Au2GaSb2 (#36) / GGA-PBEsol / minimum optical phonon frequency ω_min at the Γ point (imaginary modes negative) 24.71 cm^-1
Pb2HgTe3 (Immm) / r²SCAN / unit-cell edge length a 4.534 angstrom / lattice constant b 6.440 angstrom / unit-cell edge length c 13.43 angstrom / crystal density 8.448 g/cm^3 / avg. NN distance rNN 3.149 angstrom
Cs2RbVOF5 (I4mm) / SCAN+rVV10 / maximum atom-resolved spin moment 1.038 Bohr magnetons
Mg2Zn3S3Te2 (#160) / MACE-MPA-0 (machine-learned potential) (remark: without LO-TO splitting) / ω_max(Γ) 312 cm^-1
NbZrN2 (C2/m) / GGA-PBEsol / formation energy -1.6 eV per atom
TiAg (#74) / rev-vdW-DF2 / electronic DOS in a window of about ±0.4 eV centered on the Fermi energy 1.427 states/eV per atom / DOS spin polarization near EF -0.49 % / maximum atom-resolved spin moment 0.356 Bohr magnetons
Ca2NiAu3Ga4 (#115), +3.6% biaxial strain in the (100) plane / HISS / calculated band gap 0.0 eV
RbKAg2Te2 (#164) / r²SCAN / volume per atom 33 Å³/atom